First-principles data

According to optB88-vdW on rev-vdW-DF2 geometries, an ordered monolayer of the amine C12H27N (R-NH2 → RNH2*, R = dodecyl) on clean rutile SnO₂(110) (remark: this kind of calculation missed its lab check; sensitive to the slab's thickness; at one density or more, not every molecule is bonded to the surface) has a most favourable monolayer density in terms of energy per molecule (of 2.33, 3.11 and 4.66) of 2.33 molecules/nm².

At the PBEsol ΔSCF on r2SCAN geometries level, C on O's site next to Si on Hf's site in HfZrO4 in Pc (polar orthorhombic phase, Hf and Zr in alternate (001) planes, charge +2, on the O site with 2 Hf at 2.12 to 2.24 Å and 2 Zr at 2.15 to 2.26 Å, atom: C with 2 O at 1.45 to 1.50 Å, 1 Si at 1.87 Å and 2 Zr at 2.43 to 2.82 Å, part of the defect) (remark: such values missed their lab check) shows a C 1s BE shift referenced to the carbon-on-oxygen defect with charge -2 of 5.75 eV.

At the rev-vdW-DF2 level, one hydrogen atom incorporated on the tantalum sublattice of TaSi₂ at 3.3 Å below the silicon-terminated (101̄2) face (vacancy formation included, H at the side of the vacancy) (remark: this method missed its lab check on pure metals) shows a defect formation energy of substitutional H at Ta site, referenced to gaseous ½ H₂ and elemental solid Ta of 3.33 eV and an energy of segregation from the corresponding site 4.2 Å deep to this site (negative if favorable) of -0.60 eV.

At the DD-r2SCAN level, the Hf_Ge–Va_O center in alpha-quartz GeO₂ in P3₁21, No. 152 (most favourable atomic arrangement for each defect charge) (remark: the pair may not be bound; not checked against measurements) shows a defect relaxation volume for q = 0 of 7.3 Å3, a rate of change of formation energy with (001) in-plane biaxial tensile strain at charge 0 of -26 meV/%, a rate of change of the formation energy with uniaxial-stress tensile strain along [100], q = 0, lowest value over orientations of -31 meV/% and a maximum ∂E_form/∂ε over orientations, uniaxial tension along [100] with lateral relaxation, charge state 0 of 22 meV/%.

According to RPBE on rescaled r2SCAN geometries, a suspended (110)-oriented film, 0.95 nm in thickness, of cubic ScAl in Pm3̄m, No. 221 (4-layer slab) (remark: not checked against measurements) has an energy per atom relative to the bulk crystal at 0 K of 0.294 eV/atom and an excess energy per unit nominal surface area at 0 K of 1.15 J m⁻².

At the ωB97X-D3(BJ) level, gaseous Y(NEtMe)2(OH) (name: bis(ethylmethylamido)(hydroxo)yttrium) shows a center–ligand internuclear distance R(Y–N) of 2.165 Å, an interatomic distance d(Y-O) of 2.045 Å, a θ_N-Y-N of 114 degrees and a θ_N-Y-O of 123 degrees.

According to r2SCAN+rVV10, the band of the Si-O stretch of OH bonded to Si (mixed with the bend of OH bonded to Si; motion of the slab's own bonds; the lower in wavenumber of 2 such; 3 modes per cell) at the reacting site before the step O-H* + SiMe3(NMe2) → O-SiMe3* + HNMe2 on Si₀.₅Ge₀.₅(100) surface with OH on the dimer Si and H on the dimer Ge, in a zigzag pattern along each row (slab model with a cell area of 1.2 nm²) (remark: one random arrangement of the alloy) has a lowest harmonic frequency in the band of 792 cm^-1, an upper end of the band's harmonic frequency range of 813 cm^-1, a harmonic frequency (E ⊥ surface) of 812 cm^-1 and a ν̃_harm for in-plane polarised light of 802 cm^-1.

According to LDA on r2SCAN+rVV10 geometries, a free-standing (010) film of 6 cation layers cut from polar orthorhombic (Pca21) HfO2 (polar axis c, 2×1 cell, bare, doped with 1 La for Hf and 1 interstitial H per 53 Å² cell, dopants in the second cation layer at the face with the higher vacuum level before doping) (remark: the same calculation in r2SCAN+rVV10 missed its lab check) has a segregation energy relative to the film center (negative if favorable) of -0.585 eV per La.